Calculated properties

Within DFT-LDA, the (001) surface of MnP-type NiSi (Pnma) (5.5 Å film) is found to have a density of states N(E) averaged over approximately EF ± 0.2 eV of 0.589 states/eV per atom.
Within PBEsol+DMFT, neutral W on the Ta site (site 4 of 5) in ordered Ta7W0.5Mo0.5 (#123) (32-atom cell) is found to have a highest long-lived on-site d-electron moment in the paramagnetic (PM) phase of 0.113 μ_B and a largest instantaneous d-electron local moment of 1.743 μ_B.
A neutral Ga-site vacancy (5-fold site) in Ga2Mg3O6 (#160) (33-atom cell, from the pure elements) was studied in DFT (PBEsol), where its formation energy equals 9.0 eV.
Ga2In2ScN5 (#8) was studied in r²SCAN+SOC, where its calculated width of the largest electronic gap close to EF equals 1.459 eV and its calculated HOMO-LUMO gap equals 1.459 eV.
A sheet of molybdenum ditelluride (#186) (2 layers) was studied in MS1, where its ionization potential equals 5.0 eV. In the lab, MoTe2 (P63/mmc) shows an ionisation energy of 4.9 eV ((0001) face, photoemission).
Substitutional Sc on the Ge site in β-germanium nitride (#176) (1 in 12) was studied in r²SCAN+D3(BJ), where its net magnetic moment of the simulation cell (spin only) equals 0.999 μ_B and its largest atomic spin magnetic moment equals 0.299 μ_B.
Within HSE12, a (110) film of WCr3 (about 8 Å thick, with Mo for the outermost Cr) is found to have a calculated band gap of 0.0 eV.
Substitutional Ca on the Zr site in barium zirconate (#140) (8.33% Ca) was studied in r2SCAN meta-GGA, where its net magnetic moment of the simulation cell (spin only) equals 2 μ_B and its largest atomic spin magnetic moment equals 0.099 μ_B.
Within r2SCAN meta-GGA, a (10-10) film of BiCa (about 13 Å thick, with Mg for the outermost Ca) is found to have an electron work function of 4.2 eV.
Within DFT-LDA, substitutional Bi on the Se site in Zn5MgS5Se (#156) (1 in 4) (remark: doubtful: it includes the strain energy of another functional's geometry) is found to have a substitutional energy of 3.0 eV.
Sr substituting for Ba in Ruddlesden-Popper Ba2ZrO4 (I4/mmm) (1 in 10) was studied in BLYP (remark: doubtful: it includes the strain energy of another functional's geometry), where its substitutional energy equals 0.0 eV.
A neutral Zn-site vacancy (site 1 of 3) in Zn3Cd2MgS6 (#8) (36-atom cell) was studied in r²SCAN+rVV10 (remark: doubtful: the moment doesn't fit the electron count, so bands are partly filled on this k-mesh), where its net magnetic moment of the simulation cell (spin only) equals 1.873 μ_B and its largest atomic spin magnetic moment equals 0.263 μ_B.